HSE06 on r2SCAN geometries predicts that a Zn atom (bonded to 5 O; to 4 O without the defect; 2.72 Å from the defect) at interstitial H (charge +1; as a hydroxyl; nearest metals Ga at 2.5 Å, Zn at 2.7 Å, In at 2.9 Å, Ga at 3.0 Å and In at 3.0 Å) in amorphous InGaZnO4 with a low mass density of 5.24 g cm⁻³ (remark: such values missed their lab check; a learned potential made the glass; the sign means little, as η is near 1) has a quadrupole coupling C_Q of ⁶⁷Zn of -41.1 MHz.